crystal; space group; system; functional; remark; surface energy σ [J/m^2]
Ag2 Ba1 Bi2; P4/nmm, #129; (100) face, d_slab = 9.9 Å; r2SCAN+SOC; doubtful: it includes the strain energy of another functional's geometry; 0.53
Al1 Fe1 Mn1 V1; F-43m, #216; (110) face, d_slab = 8.0 Å; rev-vdW-DF2; doubtful: it includes the strain energy of another functional's geometry; 2.97